DFT results

With HSE06, we obtain for the zirconium–magnesium complex (ZrIn–MgIn) in bixbyite indium(III) oxide (space group No. 206) (charge +1, spin 1/2, on the In site with 6 O at a mean 2.18 Å and the In site with 6 O at a mean 2.19 Å, about C1 symmetry, nucleus: In with 6 O at 2.13 to 2.19 Å, 2.19 Å from the atom with the most spin) (remark: the isotropic part lacks core polarization) a smallest-magnitude principal value of the ¹¹⁵In hyperfine tensor of -154 MHz, an intermediate-magnitude principal value of the ¹¹⁵In hyperfine tensor of -155 MHz and a largest-magnitude principal value of the ¹¹⁵In hyperfine tensor of -167 MHz.